Computed values

[ωB97M-V//ωB97X-D3(BJ)] gaseous W(CO)5(PH3), name: pentacarbonyl(phosphine)tungsten: C 2p share of the extra electron's orbital in the fragmented anion = 44 %, O 2p share of the extra electron's orbital in the fragmented anion = 19 %, W 5d share of the extra electron's orbital in the fragmented anion = 18 %, P 3p share of the extra electron's orbital in the fragmented anion = 6 %, share of the extra electron's orbital in the fragmented anion that lies outside the free atoms' occupied shells = 7 %, root-mean-square radius of the extra electron's orbital in the fragmented anion = 2.4 Å